Computed values

formula, space group, system, functional, result
La4Pt2Au, No. 15, -, DFT (r2SCAN), transport spin polarisation P_t (negative for minority spin) 0.0 %; ħω_p (minimum over directions) 2.02 eV; largest principal plasma frequency 2.45 eV; ρλ product 24.7 10⁻¹⁶ Ω m²; resistivity–mean free path product along the most favorable axis 20.7 10⁻¹⁶ Ω m²; ρλ along the worst axis 28.4 10⁻¹⁶ Ω m²
NaSbP2Se6, P21, -, DFT (r2SCAN), optical dielectric constant 7.73
HgIn2Se2, No. 187, "gap: HSE06, wavelength: 589, thickness: 500", "r²SCAN with spin-orbit coupling, by independent particles and with the shift to HSE06's gap", "spread of the absorption onset energy E_onset between polarisations (with SOC) 1.14 eV; α_SOC(589 nm) 2.40 per μm; upper limit of solar power conversion efficiency (PCE) for a 500 nm film with SOC included 28.0 %; ion-clamped dielectric constant (independent-particle approximation, SOC included) 7.76"
Lu4ReTe2, No. 123, -, r²SCAN+rVV10, formation energy -0.4 eV per atom